First-principles data

formula, symmetry, case, functional, remark, result
"Br-substituted, OH-terminated amorphous InGaZnO4 (rearranged, 1.7 OH nm⁻² replaced)", -, "reaction OH(surface) + HBr(g) → Br(surface) + H2O(g), 1.16 nm² surface cell", RPA@PBEsol//r2SCAN+rVV10, not checked against measurements; one patch of a glass that a learned potential made, mean reaction energy (from zero up to this coverage) -0.91 eV
α-cristobalite SiO2(101) with a single-silanol surface concentration of 4.9 × 10¹⁴ cm⁻², -, "reaction O-H* + GeMe4 → O-GeMe3* + CH4 (first ligand exchange), 1.63 nm² supercell", transition-state theory on HSE06-D3(BJ)//r2SCAN+rVV10 with a CCSD(T) cluster correction, r2SCAN+rVV10 missed its lab check on barriers, "log10 of the rate constant of crossing the barrier in s⁻¹ (from the adsorbed state, 300 °C) -4.5; log10 of the rate constant of crossing the barrier in s⁻¹ (from the adsorbed state, 400 °C) -2.2"
GaN, -, "Si–H defect pair (Si_Ga–H_i), charge 0, atom: Si with 1 H at 1.59 Å and 4 N at 1.82 to 1.93 Å, part of the defect", r²SCAN, -, Bader charge of Si (ground state) 3.00 e
Al, #225, "cleavage along a (111) plane doped with Pb at Al sites, Γ_Pb = 3.63 nm⁻² (1 per 4 primitive 2D cells), cell charge q = 0, cut between atomic planes spaced by 2.30 Å, post-cleavage state with Pb on the geometry-optimized surface", r²SCAN, -, Bader charge of Pb -0.12 e; shortest Pb-Al distance 3.121 Å; height of Pb above the outermost host atom 1.34 Å